Calculated properties

compound; system; functional; remark; equilibrium charge state with EF = E_VBM of Al₀.₂₅Ga₀.₇₅N [e]; q(EF = E_CBM), Al₀.₂₅Ga₀.₇₅N [e]
an N vacancy near the interface of Si3N4 on the polar faces of Al0.25Ga0.75N; 3.3 Å into the Al0.25Ga0.75N from interface 2, the N face, (000-1), of Al0.25Ga0.75N against Si3N4, at a site bonded to 1 Al + 3 Ga; HSE06; "one site in one model; shallow levels aren't counted"; 3; -1